DFT results

compound; symmetry; theory; calculated energy gap [eV]
tetragonal Nb₂SiSb₃; #115; r2SCAN-L; 0.0
tetragonal BeIn₂SiN₄; #121; sX-LDA; 2.1